Calculated properties

crystal, space group, system, method, result, measured
S2W, P63/mmc, +3% biaxial strain in the (0001) plane, HSE06 hybrid DFT, computed band gap 1.1 eV, "unstrained S2W (2H, P63/mmc): band gap = 1.4 eV (bulk, indirect)"
Al2C3Ti5 MAX phase, -, -2% biaxial strain in the (0001) plane, DFT-LDA, mean density of states in a window of roughly ±0.2 eV centred on EF 0.355 states/eV per atom, -
C2GePb3, C2221, -, MACE-MPA-0 (machine-learned potential), wavenumber of the lowest-lying optical phonon at the Brillouin zone centre (negative if imaginary) 49.94 1/cm, -
Ga4N3P, P3m1, -4.5% biaxial strain in the (10-10) plane, PET-OMat-S (machine-learned potential), V/N 13 Å³ per atom, -